DFT results

Crystal & Space group & System & Method & Remark & Result \\
\hline
AgBaF$_{6}$Sc & P$\bar{3}$1c, #163 & p-type transport & HSE06 + spin-orbit coupling & The holes are so heavy that they may hop rather than move in bands, which the calculation assumes & Seebeck coefficient at 300 K (doping 1e+18 per cm³) 843 μV/K; Seebeck coefficient at 300 K (doping 1e+19 per cm³) 645 μV/K; Seebeck coefficient at 300 K (doping 1e+20 per cm³) 446 μV/K; Seebeck coefficient at 300 K (doping 1e+21 per cm³) 247 μV/K \\
Ba$_{4}$Br$_{6}$O & P6$_{3}$mc, #186 & - & r²SCAN+rVV10 and r²SCAN & - & strongest Raman line 89 cm-1; strongest Raman line percent of area 15; strongest Raman line efficiency 28 ×10⁻⁹ per cm per sr; total Raman efficiency 190 ×10⁻⁹ per cm per sr; mean electronic permittivity 3.31 \\
B$_{2}$BaFeO$_{6}$ & P$\bar{1}$, #2 & - & r²SCAN+U and HSE06 & - & static dielectric constant 15.2 \\
NaGaH3BP2O10 & C2/c & - & r²SCAN & has imaginary modes; without LO-TO splitting & highest zone-center phonon 3555 cm⁻¹ \\